Calculated properties

crystal & symmetry & system & theory & remark & substitution energy [eV] \\
\hline
monoclinic In2Ga5P7 & No. 8 & hafnium-for-indium substitution (Hf_In) (site 2 of 2), on 1 of 4 sublattice sites & WC & doubtful: it includes the strain energy of another functional's geometry & 0.18 \\
rhombohedral TaNb2WS8 & No. 160 & bromine-for-sulfur substitution (Br_S) (site 5 of 8), on 1 of 24 sublattice sites & rVV10 & - & -0.09 \\
cubic LaMn7O12 & - & cobalt-for-manganese substitution (Co_Mn) (4-fold site), on 1 of 14 sublattice sites & HSE06 & doubtful: it includes the strain energy of another functional's geometry & 1.72 \\
trigonal ZrNbAlC & No. 164 & silicon-for-aluminum substitution (Si_Al), on 1 of 8 sublattice sites & r2SCAN+SOC & - & -0.18 \\
tetragonal AgCuHgGeS4 & No. 82 & zinc-for-copper substitution (Zn_Cu), on 1 of 4 sublattice sites & SG4 & - & -0.13 \\
La3CSb & Pm-3m & Sr substituting for La, 1 in 24 & r2SCAN+SOC & - & 0.42 \\
orthorhombic ordered ZnSe0.5Te0.5 & No. 25 & antimony-for-selenium substitution (Sb_Se) (site 2 of 2), on 1 of 6 sublattice sites & LDA & doubtful: it includes the strain energy of another functional's geometry & 2.07 \\
monoclinic Cu3AsSSe3 & No. 8 & germanium-for-arsenic substitution (Ge_As), on 1 of 4 sublattice sites & r²SCAN & - & -1.08 \\
Mg2Pb2S3Se & Pm & Cl substituting for S (site 3 of 3), 1 in 12 & r²SCAN & - & 0.32 \\
hexagonal Sc3Ni2In4 & No. 174 & lead-for-indium substitution (Pb_In) (11-fold site), on 1 of 12 sublattice sites & GGA-PBEsol & - & 0.37 \\
trigonal Ta2CrC3 & No. 164 & hafnium-for-chromium substitution (Hf_Cr), on 1 of 8 sublattice sites & SevenNet-0 (machine-learned potential) & - & -1.94 \\
rhombohedral Sn3PtS7Te & No. 160 & niobium-for-platinum substitution (Nb_Pt), on 1 of 4 sublattice sites & SOGGA & doubtful: it includes the strain energy of another functional's geometry & -1.15 \\